DFT results

According to BLYP, BiGa2O6Sc (R3) has an elastic constant C13 of 43.35 GPa, an elastic constant C33 of 145.7 GPa, an elastic constant C44 of 38.48 GPa, a Poisson's ratio (Hill average) of 0.306, a longitudinal speed of sound in a polycrystal of 5.021 km/s and a transverse speed of sound in a polycrystal of 2.652 km/s.